Compound & Case & Functional & Remark & Result \\
\hline
AlMeCl2 adsorbed on Si(111), with one H on each top Si atom & coverage 0.87 per nm², intact & r2SCAN+rVV10 & - & net Bader charge on the adsorbate 0.00 e; vacuum level shift on adsorption 0.54 eV \\
adsorbed CH$_3$O on Me-amd-precovered (2.4 nm⁻²) Ru(10-15) & 1.69 nm² cell, Me-amd: N,N'-dimethylacetamidinate & rev-vdW-DF2 & - & net Bader charge on the adsorbate -0.56 e; work function change on adsorption 0.02 eV; highest harmonic wavenumber of the adsorbate 2916 cm-1 \\
(CH3)2NNH2 adsorbed at Ir(111) with 2.5 nm⁻² of pre-adsorbed Me-amd & 1.61 nm² cell, Me-amd: N,N'-dimethylacetamidinate & rev-vdW-DF2 & - & net Bader charge on the adsorbate 0.22 e; work function change on adsorption -0.36 eV; highest harmonic wavenumber of the adsorbate 3314 cm-1 \\
CCCHO adsorbed on Rh(100) & - & rev-vdW-DF2 & - & net Bader charge on the adsorbate -0.87 e; work function change on adsorption (one adsorbate per 1.16 nm²) -0.16 eV; highest harmonic wavenumber of the adsorbate 3009 cm-1 \\
atomic Cl adsorbed on Si-terminated Mo3Si(110) precovered with 11.8 O per nm² & 1.35 nm² cell & rev-vdW-DF2 & the surface itself rearranges; the layer has a lower arrangement that the search missed & net Bader charge on the adsorbate -0.73 e; work function change on adsorption -0.02 eV; highest harmonic wavenumber of the adsorbate 380 cm-1 \\